Calculated properties

GGA-PBE run on Cd3Zn3S5Te (P3m1) finished: unit cell dimension a = 4.109 Å, cell parameter along the c axis = 20.19 Å
GGA-PBEsol run on Cu2InGaO4 (No. 164) finished: incompressibility = 151 GPa